{"compound": "ordered Cs0.5K0.5PbBr3", "space_group": "Amm2, orthorhombic", "method": "HSE12", "remark": "doubtful: it includes the strain energy of another functional's geometry", "mixing energy relative to CsPbBr3 and KPbBr3 in the Cmcm structure [meV per atom]": 0.501}